| Compound | Space group | Method | Result |
|---|---|---|---|
| LaCuSn | P6$_3$/mmc, no. 194 | r2SCAN | minimum copper–tin bond distance d$_{min}$ 2.63 Å; minimum lanthanum–copper bond distance d$_{min}$ 3.37 Å |
| Mg$_2$Ag$_4$Ga | P1, no. 1 | r2SCAN | minimum silver–gallium bond distance d$_{min}$ 2.64 Å; d$_{NN}$(Ag–Ag) 2.71 Å; minimum magnesium–silver bond distance d$_{min}$ 2.78 Å |
| FeNi$_5$Al$_4$ | P4/mmm, no. 123 | r2SCAN | minimum iron–nickel bond distance d$_{min}$ 2.47 Å; minimum nickel–aluminum bond distance d$_{min}$ 2.48 Å |
| C$_{16}$H$_{16}$ClNO$_2$ | P$\bar{1}$, no. 2 | r²SCAN+rVV10 | minimum hydrogen–oxygen bond distance d$_{min}$ 1.03 Å; minimum carbon–hydrogen bond distance d$_{min}$ 1.08 Å; minimum carbon–nitrogen bond distance d$_{min}$ 1.28 Å; minimum carbon–oxygen bond distance d$_{min}$ 1.34 Å; d$_{NN}$(C–C) 1.38 Å; minimum carbon–chlorine bond distance d$_{min}$ 1.74 Å |
| Sr$_3$Rh$_4$Sb$_4$ | I$\bar{4}$3m, no. 217 | r2SCAN | minimum rhodium–antimony bond distance d$_{min}$ 2.54 Å; minimum strontium–antimony bond distance d$_{min}$ 3.33 Å |
| La$_4$SBr$_5$ | C2/m, no. 12 | r²SCAN+rVV10 | minimum lanthanum–sulfur bond distance d$_{min}$ 2.75 Å; minimum lanthanum–bromine bond distance d$_{min}$ 3.03 Å |
| Ti$_2$V$_4$Au$_3$C$_3$ | C2/c, no. 15 | r2SCAN | minimum vanadium–carbon bond distance d$_{min}$ 2.00 Å; minimum titanium–carbon bond distance d$_{min}$ 2.11 Å; minimum titanium–gold bond distance d$_{min}$ 2.80 Å |
| Ti4Mo2Ga3C3 | C2/c | r2SCAN | minimum molybdenum–carbon bond distance d$_{min}$ 2.06 Å; minimum titanium–carbon bond distance d$_{min}$ 2.10 Å; minimum molybdenum–gallium bond distance d$_{min}$ 2.76 Å |
| Mg$_4$CuZn$_2$ | R$\bar{3}$m, no. 166 | r2SCAN | minimum magnesium–zinc bond distance d$_{min}$ 2.71 Å; minimum magnesium–copper bond distance d$_{min}$ 2.77 Å |
| BaAu2In5 | C2/m | r2SCAN | minimum gold–indium bond distance d$_{min}$ 2.76 Å; minimum barium–gold bond distance d$_{min}$ 3.58 Å |
| Mg$_2$ZrRh$_2$ | Cmmm, no. 65 | r2SCAN | minimum magnesium–rhodium bond distance d$_{min}$ 2.76 Å; minimum zirconium–rhodium bond distance d$_{min}$ 2.76 Å |
| MoCr2Si | P42/mmc | r2SCAN | d$_{NN}$(Cr–Cr) 2.27 Å; d$_{NN}$(Mo–Mo) 2.41 Å; minimum chromium–silicon bond distance d$_{min}$ 2.59 Å |
| PrRhIn5 | P4/mmm | r2SCAN | minimum rhodium–indium bond distance d$_{min}$ 2.76 Å; d$_{NN}$(In–In) 2.94 Å; minimum praseodymium–indium bond distance d$_{min}$ 3.30 Å |
| Ce2NCl2F | Ibam | r²SCAN+U | minimum cerium–nitrogen bond distance d$_{min}$ 2.30 Å; minimum cerium–fluorine bond distance d$_{min}$ 2.55 Å; minimum cerium–chlorine bond distance d$_{min}$ 3.12 Å |
| La4Pd12Ag | Im-3m | r2SCAN | minimum palladium–silver bond distance d$_{min}$ 2.63 Å; d$_{NN}$(Pd–Pd) 2.75 Å; minimum lanthanum–palladium bond distance d$_{min}$ 3.06 Å |
| Cr2Rh6Pt | C2/m | r2SCAN | minimum chromium–rhodium bond distance d$_{min}$ 2.66 Å; d$_{NN}$(Rh–Rh) 2.66 Å; minimum rhodium–platinum bond distance d$_{min}$ 2.69 Å |
| Rb$_2$In$_2$SnO$_6$ | C2/m, no. 12 | r2SCAN | minimum tin–oxygen bond distance d$_{min}$ 2.10 Å; minimum indium–oxygen bond distance d$_{min}$ 2.20 Å; minimum rubidium–oxygen bond distance d$_{min}$ 2.87 Å |
| Ca3AuZn3 | C2/m | r2SCAN | d$_{NN}$(Zn–Zn) 2.54 Å; minimum gold–zinc bond distance d$_{min}$ 2.61 Å; minimum calcium–zinc bond distance d$_{min}$ 3.09 Å |
| LiTl2AlF6 | Fm-3m | r2SCAN | minimum aluminum–fluorine bond distance d$_{min}$ 1.84 Å; minimum lithium–fluorine bond distance d$_{min}$ 2.23 Å; minimum thallium–fluorine bond distance d$_{min}$ 2.89 Å |
| VMnGe | P$\bar{6}$2m, no. 189 | r2SCAN | minimum manganese–germanium bond distance d$_{min}$ 2.42 Å; minimum vanadium–germanium bond distance d$_{min}$ 2.63 Å |
| Au$_5$Al$_2$ | C2/c, no. 15 | r2SCAN | minimum gold–aluminum bond distance d$_{min}$ 2.61 Å |
| HgP$_2$ | C2/m, no. 12 | r²SCAN+rVV10 | d$_{NN}$(P–P) 2.21 Å; minimum mercury–phosphorus bond distance d$_{min}$ 2.49 Å |
| Li$_3$MnPu$_2$S$_6$ | C2/m, no. 12 | r2SCAN | minimum manganese–sulfur bond distance d$_{min}$ 2.65 Å; minimum lithium–sulfur bond distance d$_{min}$ 2.67 Å; minimum plutonium–sulfur bond distance d$_{min}$ 2.72 Å |
| Mg$_2$Rh | P$\bar{6}$2m, no. 189 | r2SCAN | minimum magnesium–rhodium bond distance d$_{min}$ 2.61 Å |